Calculated properties

amorphous InGaZnO4 of low density (5.53 g/cm³), O atom (neighbours Ga at 1.91 Å (which has 5 O), Zn at 1.92 Å (4 O), In at 2.13 Å (5 O)), defect-free, quenched sample 2 by r2SCAN (remark: not checked against measurements; a learned potential made the glass) -> initial-state O 1s binding-energy shift (relative to its element's mean in the defect-free film) -0.43 eV